Task: estimate the r2SCAN result for a neutral P antisite on the Al site (P_Al) (site 1 of 2) in Al3Ga4P7 in Imm2 (28-atom cell, from the pure elements).
Answer: energy of formation 3.60 eV

Q: What does v2-sregTM give for an O atom occupying a C lattice site (O_C) (next to 3 Al and 3 Ti) in Al4C6Ti3 in R-3m (16.7% O) (remark: doubtful: the average over energy may be far from the value at the Fermi level itself, and can even change the other way)?
A: The DOS within ~0.4 eV of EF is 0.290 states/eV per atom.